Computed values

compound & system & theory & remark & result \\
\hline
O interstitial in amorphous In-Ga-Zn-O (In:Ga:Zn = 3:2:1) & at a site where it rests at charge 0 as a peroxide ion, with O bonded to Zn at 2.10 Å, In at 2.13 Å, In at 2.37 Å, and O bonded to Ga at 2.08 Å, In at 2.27 Å, In at 2.58 Å, Fermi level at the conduction band minimum, against ½O2 & HSE06 (relaxed in HSE06) & a learned potential made the glass; not checked against measurements, and a related check on crystals missed; one site in one model & formation energy (charge 0) 1.01 eV; formation energy (charge -1) 0.80 eV; formation energy (charge -2) -0.51 eV \\
near-interfacial H_i defect in an a-Al2O3/a-InGa3Zn2O8 stack & host a-InGa3Zn2O8, depth from interface 1: 4.0 Å, bonded neighbors: 1 O at q = +1, 1 Ga and 1 Zn at q = -1, Fermi level: VBM of a-InGa3Zn2O8, reservoir: H2 molecules & DFT-HSE06 & one site in one model; includes a wider rearrangement of the stack; not checked against measurements & formation energy (charge 0) 2.88 eV; formation energy (charge -1) 3.68 eV \\
SiH3SiH2* on N(CH3)2-precovered Mo(110), 4.5 N(CH3)2 nm⁻² & in-plane cell area 1.12 nm² & optB88-vdW//rev-vdW-DF2 & the same calculation in rev-vdW-DF2 missed its lab check on clean surfaces; the layer rearranges into a higher form than its reference, and a lower one may exist; an adsorbed state may be short-lived & formation energy (against SiH4(g) and H2(g)) -1.21 eV; change in adsorption energy from the clean surface (positive if weaker) 0.89 eV \\
V_O centre in the near-interface region of the SiO2/4H-SiC(1-100) system & 2.6 Å into the amorphous SiO2 from interface 2, at a site bonded to 2 Si, Fermi level at the VBM of 4H-SiC, against O2 molecules & DFT-HSE06 & one site in one model; not checked against measurements & formation energy (charge +2) 5.01 eV; formation energy (charge +1) 5.51 eV; formation energy (charge 0) 5.31 eV \\
interstitial H in a-InGaZnO4 cooled at a rate of 270 K ps⁻¹ & mean over 5 sites with 1 Ga around the site, Fermi level at the conduction band minimum, against ½H2 & DFT-HSE06 & a learned potential made the glass; not checked against measurements & formation energy (charge -1, counting only the hydride at -1) 0.83 eV \\
Mo(NH)(PF3)4 on Mo/N-terminated β-Mo2N(001) & - & rev-vdW-DF2 & this method missed its lab check; some starts fell apart, so it may be short-lived & formation energy (against Mo(s), HF(g), PH3(g), NH3(g) and H2(g)) -9.90 eV \\
AlBrI3 on Al-terminated Al3Ti(110) & - & rev-vdW-DF2 & this method missed its lab check & formation energy (against Al(s), HBr(g), HI(g) and H2(g)) -5.74 eV \\
Al(C2H5)F* on Al/Ni-terminated NiAl(110) & - & r²SCAN+rVV10//rev-vdW-DF2 & the same calculation in rev-vdW-DF2 missed its lab check & formation energy (against Al(s), CH4(g), HF(g) and H2(g)) -1.45 eV \\
AlH2* on Rh(111) & - & optB88-vdW//rev-vdW-DF2 & the same calculation in rev-vdW-DF2 missed its lab check; a bond is so stretched that an adsorbate may be little more than its pieces & formation energy (against Al(s) and H2(g)) -1.96 eV \\
CH2NC(CH3)NC adsorbed on Ni-terminated δ-Ni2Si(100) (axes b < a < c) & - & RPBE//rev-vdW-DF2 & the same calculation in rev-vdW-DF2 missed its lab check & formation energy (against CH4(g), NH3(g) and H2(g)) 7.31 eV \\
SiH3 on Si-terminated CoSi2(111) & - & rev-vdW-DF2 & this method missed its lab check & formation energy (against SiH4(g) and H2(g)) -0.88 eV \\
SiFN(CH3)2* on Co/Si-terminated CoSi(100) & - & rev-vdW-DF2 & this method missed its lab check & formation energy (against CH4(g), NH3(g), SiH4(g), HF(g) and H2(g)) -1.12 eV \\
oxygen interstitial defect in a-In-Zn-O, In/Zn = 1/3 & at a site where it rests at charge 0 as a peroxide ion, with O bonded to Zn at 1.94 Å, Zn at 2.09 Å, In at 2.42 Å, and O bonded to Zn at 2.01 Å, In at 2.16 Å, Zn at 2.50 Å, Fermi level at the conduction band minimum, against ½O2 & DFT-r2SCAN & a learned potential made the glass; not checked against measurements, and a related check on crystals missed; a single hole may be bound too weakly; one site in one model & formation energy (charge -1) 0.49 eV \\
SiF2N(CH3)2* on tetragonal MoSi2(110) (Mo/Si termination) & - & optB88-vdW//rev-vdW-DF2 & the same calculation in rev-vdW-DF2 missed its lab check & formation energy (against CH4(g), NH3(g), SiH4(g), HF(g) and H2(g)) -2.93 eV \\
H atom in an interstitial position near the boundary between orthorhombic Hf0.5Zr0.5O2(100) and amorphous SiO2 & 0.9 Å into the amorphous SiO2 from interface 1, bonded to 1 O at charge +1, bonded to 1 Si at charge -1, Fermi level at the VBM of orthorhombic Hf0.5Zr0.5O2, against H2 molecules & HISS & one site in one model; the H stays a proton, with its electrons on the stack's own atoms; not checked against measurements & formation energy (charge 0) 1.78 eV \\
SiCl2CH3* on Ru(0001) & - & optB88-vdW//rev-vdW-DF2 & the same calculation in rev-vdW-DF2 missed its lab check & formation energy (against CH4(g), SiH4(g), HCl(g) and H2(g)) -3.50 eV \\
CH3C(CH3)(O)NC(CH3)N* on Cu(111) & - & r²SCAN+rVV10//rev-vdW-DF2 & the same calculation in rev-vdW-DF2 missed its lab check & formation energy (against CH4(g), NH3(g), H2O(g) and H2(g)) 5.84 eV \\
Cl interstitial in amorphous In-Ga-Zn-O (In:Ga:Zn = 5:1:6) & at a site where it rests at charge -1 as a chloride ion, with Cl bonded to Zn at 2.44 Å, Zn at 2.49 Å, In at 2.63 Å, In at 2.68 Å, Fermi level at the conduction band minimum, against ½Cl2 & DFT-r2SCAN & a learned potential made the glass; not checked against measurements; one site in one model & formation energy (charge -1) 0.24 eV \\
N occupying the oxygen site in amorphous 4:1:1 In-Ga-Zn oxide & O site originally coordinated by Ga (2.07 Å) and three In (2.18, 2.19, 2.20 Å), EF at the CBM, referenced to ½N2 and ½O2 & HISS & a learned potential made the glass; not checked against measurements, and a related check on crystals missed; one site in one model & formation energy (charge +1) 6.05 eV; formation energy (charge -1) 4.49 eV \\
Si(CH3)2(OC(CH3)(CHC(CH3)(O))) adsorbed on Ir(111) & - & RPBE//rev-vdW-DF2 & the same calculation in rev-vdW-DF2 missed its lab check & formation energy (against CH4(g), H2O(g), SiH4(g) and H2(g)) 6.11 eV \\
F on O's site in amorphous In-Ga oxide (In:Ga = 1:1) & at an O site originally bonded to Ga at 1.83 Å, In at 2.11 Å, In at 2.16 Å, Fermi level at the conduction band minimum, against ½F2 and ½O2 & DFT-HSE06 & a learned potential made the glass; not checked against measurements; one site in one model; includes a lasting rearrangement of the glass & formation energy (charge -1) 0.51 eV \\
Cu(CH3C(O)CHC(CH2)O) adsorbed on Al-terminated θ-CuAl2(001) & - & RPBE//rev-vdW-DF2 & the same calculation in rev-vdW-DF2 missed its lab check & formation energy (against Cu(s), CH4(g), H2O(g) and H2(g)) 5.56 eV \\
N occupying the oxygen site in amorphous 2:1:1 In-Ga-Zn oxide & for EF at the conduction band minimum and ½N2 and ½O2 reservoirs, at the oxygen site formerly bound to gallium at 1.83 and 1.88 Å and indium at 2.12 Å & HISS & a learned potential made the glass; not checked against measurements, and a related check on crystals missed; a single hole may be bound too weakly; one site in one model & formation energy (charge 0) 4.78 eV \\
N occupying the oxygen site in amorphous 1:2:1 In-Ga-Zn oxide & at an O site originally bonded to Ga at 1.84 Å, Zn at 1.88 Å, Ga at 1.88 Å, Fermi level at the conduction band minimum, against ½N2 and ½O2 & DFT-HSE06 & a learned potential made the glass; not checked against measurements, and a related check on crystals missed; one site in one model; may include the glass's own relaxation & formation energy (charge +1) 4.52 eV; formation energy (charge -1) 3.49 eV \\